Calculated properties

PBEsol+SOC gives a (100)-oriented surface of Pu2Pd2In [P4/mbm] (slab thickness = 3.7 Å) (remark: not the ground state) a net moment of 2.11 μB per atom.
DFT (r2SCAN) gives a (110)-oriented surface of Hf3Mn2Pd [P4/mmm] (slab thickness = 9.0 Å) (remark: doubtful: the cells may differ in a second way, such as a distortion that only some of them made, so their differences needn't come from the stated change) a net moment of 0.84 μB per atom.
DFT-PBEsol gives a (100) film of YbRu2Si2 (about 8 Å thick, with Co for the outermost Ru) a net moment of 0.10 μB per atom.
r2SCAN+rVV10 gives a (10-10)-oriented surface of NiRhF6 [R-3] (slab thickness = 4.3 Å) a net moment of 0.38 μB per atom.
DFT (r2SCAN) gives Ni4Au [C2/m] a net moment of 0.57 μB per atom.
hybrid DFT (HSE06) predicts that U2SbN2 [I4/mmm] has a net moment of 0.61 μB per atom.
DFT (r2SCAN) gives Ag2FeSnSe4 [Pmn21] (remark: not the ground state) a net moment of 0.50 μB per atom.
MS0 gives an isolated sheet of RhMnSe4 [P2/m] (number of layers: 1) a net moment of 0.46 μB per atom.